[DFT (PBEsol)] Ni at the Σ9 (114)[1-10] symmetric tilt grain boundary in fcc Rh, substituting for Rh, 0.82 solute atoms per nm² (remark: the functionals differ on the solute's moment): magnetic moment of the Ni solute = 0.00 μB